Formula; Symmetry; System; Functional; Remark; Result
cadmium–barium neutral-atom pair in isolation; -; unrestricted formalism, lowest electronic state obtained; scalar-relativistic r2SCAN; -; "⟨S²⟩ value at R = 0.35 Å 2.01; ⟨S²⟩ value at R = 0.4 Å 2.01; ⟨S²⟩ value at R = 0.45 Å 2.01; ⟨S²⟩ value at R = 0.5 Å 2.01; ⟨S²⟩ value at R = 0.6 Å 1.67; ⟨S²⟩ value at R = 0.7 Å 0.00"
corundum-type gallium sesquioxide; -; As-for-Ga substitution, charge-neutral; DFT (r2SCAN); -; "minimum principal value of the onsite force-constant tensor Φii of the arsenic atom 13.3 eV/Å²; As self-force constant in the principal direction of intermediate stiffness 14.2 eV/Å²; maximum principal value of the onsite force-constant tensor Φii of the arsenic atom 14.2 eV/Å²"
CH2CHC* on Co/Si-terminated CoSi(100) with Si* preadsorbed at 15.4 nm⁻²; -; periodic surface cell of 1.17 square nanometres; rev-vdW-DF2; -; "net atoms-in-molecules (AIM) charge of the adsorbate -1.82 e; work function change upon adsorption, ΔΦ -0.22 eV; ω_max of the adsorbate (harmonic) 3129 cm-1"
monoclinic hafnium(IV) oxide; -; complex formed by a Si-for-Hf substitution and a Si-for-Hf substitution, defect charge 0, C1 point symmetry; DFT (r2SCAN); -; "average distance to 3 neighbouring O atoms from the defect Si whose closest O is nearer 1.660 angstrom; average Si–O bond length (3 bonds) for the defect Si atom farther from its nearest O 1.749 angstrom; net μ_spin 0 μB"
O vacancy with added H near the interface of amorphous Al2O3 on β-Ga2O3(-201); -; 1.1 Å into the β-Ga2O3 from interface 1; hybrid DFT (HSE06); "one site in one model; the passivant doesn't stay bonded at the defect; its depth differs with its charge; not checked against measurements"; "binding energy (positive if bound) relative to a free H atom (Fermi level at the VBM of β-Ga2O3) 5.46 eV; binding energy (positive if bound) relative to a free H atom (Fermi level at mid-gap of β-Ga2O3) 3.36 eV"
polar orthorhombic Hf0.5Zr0.5O2 (space group Pca2₁); -; (001) film, -2% biaxial strain, one Hf16Zr16O64 SQS, lowest-barrier unconstrained switching path found, 32 f.u.; HSE06 on r2SCAN+rVV10 geometries; -; calculated energy gap (at the transition state) 5.74 eV
gaseous HfCl2(O2CH); -; name: dichloro(formato)hafnium; ωB97M-V//ωB97X-D3(BJ); not checked against measurements; EA_ad 1.19 eV
Cl_O in a-In2O3; -; O site with original O–In bond lengths of 2.05, 2.11, 2.20 and 2.23 Å, EF at the CBM, referenced to ½Cl2 and ½O2; DD-PBE0; "a learned potential made the glass; not checked against measurements; one site in one model"; E^f (q = +1) 2.30 eV
rutile SnO2; P42/mnm; interstitial F; DFT (r2SCAN); the guest may have taken a host atom's site; fluorine Bader net charge at a total defect charge of +1 -0.79 e
amorphous 2:1:2 indium-gallium-zinc oxide; -; "In atom (bonded to 4 O; to 5 O without the defect; 2.50 Å from the defect) at an O vacancy holding one H (charge +1; as H on metal; the missing O was bonded to 3 In and 1 Ga; nearest metals Ga at 1.8 Å, In at 2.4 Å, In at 2.5 Å, In at 2.5 Å and Ga at 3.6 Å)"; DFT (r2SCAN); "not checked against measurements; a learned potential made the glass; without the cell's charged background, about 0.2 eV higher per unit of positive charge; with the core hole its sign may differ"; "In 1s binding energy shift in the initial-state approximation, relative to the In mean in the pristine film 0.42 eV; In 1s binding energy shift without final-state effects, relative to the same atom in the absence of the defect 0.35 eV"
gas-phase dissociative ionization e⁻ + Mo(NtBu)Cl2 → Mo(NtBu)Cl + Cl⁺ + 2 e⁻; -; -; r2SCAN-D4//ωB97X-D3(BJ); not checked against measurements; minimum energy thermochemically required for the reaction at 0 K 17.29 eV
wurtzite-type GaN with scandium substituted on 16.7% of the cation sites; -; (0001) film, -1% biaxial strain, one Ga40Sc8N48 SQS; DFT (PBEsol); the same calculation in r2SCAN+rVV10 missed its lab check; "ε∞ perpendicular to c 6.00; high-frequency dielectric constant parallel to the c axis 6.23"
Ru; P63/mmc; Ti on Ru's site; PBEsol + defect scattering theory; -; Tr(Δρ0)/(3c) (c → 0) 3.71 μΩ cm per at.%
gas-phase dissociation InMe2(vinyl) → InMe2 + C2H3; -; -; r2SCAN-D4//ωB97X-D3(BJ); not checked against measurements; bond dissociation energy at 0 K 2.77 eV
InMe3 adsorbed on amorphous SiO2 with 2.1 OSiMe3 and 2.1 OH per nm²; -; molecularly adsorbed at 0.69 per nm²; r2SCAN+rVV10; "not checked against measurements; distant slab atoms move, so it may depend on the cell's size; one small patch, and a learned potential made the glass; the surface is metastable, as it has a lower form"; adsorbate binding energy Eb (more negative = stronger binding) -0.87 eV
W(110)/a-Al2O3/W(110) stack with 6.2 extra O atoms per nm²; -; "Al atom (bonded to 3 O at 1.76 to 1.79 Å and 1 W at 2.81 Å; 3.3 Å from the defect's centre; 2.6 Å into the amorphous Al2O3 from the electrode's outer plane) at Cl on O's site (1.8 Å into the amorphous Al2O3 from the electrode's outer plane) in a stack"; LAK ΔSCF on r2SCAN geometries; "atoms' shifts narrowly missed their lab check; one small model of the interface; the stack has a lower, rebuilt form; includes a wider rearrangement of the stack; atoms move off their sites; the shift's zero is unsure by a few tenths of an eV; the frozen core made Al's shifts 12% off in test molecules"; Al 2p core-level shift relative to the mean binding energy 3 to 5.5 Å from the metal in defect-free amorphous Al2O3 -2.06 eV